* α-GeS, sheet, 1 layer: r2SCAN+rVV10 mean distance to the nearest neighbour 2.405 Å, height between the outermost atoms 2.608 Å, lattice constant a 3.538 Å, lattice constant b 4.581 Å
* Ge6 Mn6 Sc1 (space group P6/mmm, no. 191), arsenic-for-germanium substitution (site 3 of 3), 1 in 18: r²SCAN substitution energy -0.35 eV
* Ca1 O4 Sb1 (space group P-1, no. 2): MACE-MPA-0 (machine-learned potential) (remark: without LO-TO splitting) highest zone-center phonon frequency 887 cm⁻¹
* Cu2 Ga2 In1 Mg7 (space group P1, no. 1), middle pair: r2SCAN+rVV10 (remark: doubtful: it includes the strain energy of another functional's geometry) interaction energy of the pair (negative for attraction) -0.004 eV
* Al1 As1 In1 Sb1 (space group P3m1, no. 156), (11-20) face, 4.3 Å film: HSE electron affinity 3.48 eV
* bridgmanite (MgSiO3), tellurium-for-magnesium substitution, 1 in 8: r²SCAN substitution energy 11.15 eV
* wurtzite-stannite MgCu2SiS4, hafnium-for-copper substitution, 1 in 8: HSE mean distance from the doped site to its 4 nearest neighbours 2.479 Å, change in volume per atom 0.996 %
* Lu2 Mo1 O6 (space group I-42m, no. 121): PET-MAD-S 1.6 (machine-learned potential) bulk modulus 134 GPa
* Al3 Ga1 S1 Se4 Te1 (space group Pm, no. 6): HSE density 3.685 g/cm³, mean distance to the nearest neighbour 2.371 Å, lattice constant a 7.151 Å, lattice constant b 7.125 Å, lattice constant c 11.08 Å, β of the conventional cell 90.22 °
* Mg1 Sc1 Zn3 (space group P21/m, no. 11), neutral scandium vacancy defect, 40-atom cell, from the pure elements: r²SCAN formation energy 2.57 eV
* Ga2 Hf6 Ru1 (space group P-62m, no. 189), neutral hafnium vacancy defect (14-fold site), 27-atom cell: mBEEF density of states within about 0.4 eV of the Fermi level 0.921 states/eV per atom
* Cu2NiSiO5 (space group C2/m): HSEsol calculated widest gap near the Fermi level 2.905 eV, calculated gap between filled and empty levels 2.905 eV, largest spin moment on one atom 1.744 μB